DFT results

When TbCo2Si2 (I4/mmm) is calculated with DFT-PBE, the D<sub>calc</sub> is 7.49 g/cm³, the formation energy with respect to competing phases is -81 meV/atom and the electronic DOS g(E<sub>F</sub>) is 0.57 per eV per atom.